{"formula": "WSnO4(010)", "sg": "Pnna", "xc": "r2SCAN+rVV10", "semilocal electron affinity [eV]": 3.84, "semilocal ionisation energy [eV]": 5.16}
{"formula": "PtLi", "sg": "P-6m2", "xc": "r2SCAN meta-GGA", "net moment [μB per atom]": 0.00}
{"formula": "RhNb(11-2)", "sg": "P2/m", "xc": "r2SCAN meta-GGA", "surface energy [J/m²]": 2.31}
{"formula": "Zr2MgN", "sg": "R-3m", "case": "O interstitial", "xc": "DFT (PBEsol)", "binding energy of one added O atom [eV]": 4.69, "volume that one added O atom takes up [Å³]": -6.2, "change of the cell's net moment with one O atom added [μB]": 0.00}